Computed values

PBE gives Zn substituting for Tl in Li4La2TlIn in R-3m (1 in 4) a substitution energy E_sub of 1.13 eV.
r2SCAN gives Mo substituting for V (8-fold site) in V5Si3 in P63/mcm (1 in 20) (remark: doubtful: it includes the strain energy of another functional's geometry) a substitution energy E_sub of 0.75 eV.
r2SCAN gives As substituting for P (8-fold site) in WP2 in C2/m (1 in 24) a substitution energy E_sub of 0.56 eV.
PBE+D3(BJ) gives the point defect Cd_In (site 1 of 4) in trigonal ordered InSe0.75S0.25 in P3m1, no. 156 (1 in 16) a substitution energy E_sub of 0.80 eV.
PBE predicts that the point defect P_Se (next to 4 Zn) in monoclinic ordered Cd0.4Zn0.6Se0.6Te0.4 in Cm, no. 8 (1 in 9) (remark: doubtful: it includes the strain energy of another functional's geometry) has a substitution energy E_sub of 1.50 eV.
PBE gives S substituting for P in Ga4As3P in P-43m (1 in 4) (remark: doubtful) a substitution energy E_sub of 0.45 eV.
PBE predicts that the point defect Ga_Nb in cubic CNb in F-43m, no. 216 (1 in 16) has a substitution energy E_sub of 2.04 eV.
PET-MAD-S 1.6 (machine-learned potential) predicts that the point defect B_C in trigonal CMo2N2Nb in P3m1, no. 156 (1 in 4) has a substitution energy E_sub of 0.13 eV.
MACE-MPA-0 (machine-learned potential) gives the point defect As_Se in hexagonal SSeW in P-6m2, no. 187 (1 in 8) (remark: doubtful: it includes the strain energy of another functional's geometry) a substitution energy E_sub of 1.08 eV.
PBE gives the point defect In_Si in hexagonal ordered Ge1.5Si1.5N4 in P-6, no. 174 (1 in 6) (remark: doubtful: it includes the strain energy of another functional's geometry) a substitution energy E_sub of 5.35 eV.
revPBE+D3(BJ) gives the point defect As_S in rhombohedral ordered InSe0.5S0.5 in R3m, no. 160 (1 in 7) (remark: doubtful: it includes the strain energy of another functional's geometry) a substitution energy E_sub of 1.82 eV.
r2SCAN gives Sn substituting for Mg (16-fold site) in Mg16ScAl12 in I-43m (1 in 16) a substitution energy E_sub of 0.30 eV.
revPBE predicts that the point defect W_Nb in rhombohedral ordered LiTa0.5Nb0.5O3 in R-3, no. 148 (1 in 4) (remark: doubtful: it includes the strain energy of another functional's geometry) has a substitution energy E_sub of 2.32 eV.
MACE-MPA-0 (machine-learned potential) predicts that Ga substituting for Si in TiSiO4 in P321 (1 in 6) has a substitution energy E_sub of 4.40 eV.
optB88-vdW gives the point defect Ti_Ta (next to 4 Nb and 4 Ta) in cubic ordered Ta0.75Nb0.25 in Fm-3m, no. 225 (1 in 24) (remark: doubtful: it includes the strain energy of another functional's geometry) a substitution energy E_sub of 0.14 eV.
PET-OMat-S (machine-learned potential) predicts that the point defect Hf_La in trigonal La2O2Se in P-3m1, no. 164 (1 in 12) has a substitution energy E_sub of 1.71 eV.